- adsorbate-free W(110), surface W atom (bonded to 10 W, and to F of the adsorbate; level with the adsorbate-free surface's top heavy atom; one of 3 alike) beside intact adsorbed hexafluorobutadiene, 0.88 nm⁻² coverage: r2SCAN+rVV10 (remark: at best metastable, as a reacted form is lower) shortest W-W bond distance 2.72 Å, length of the longest tungsten–tungsten bond 3.19 Å, W–F bond length to the adsorbate 2.24 Å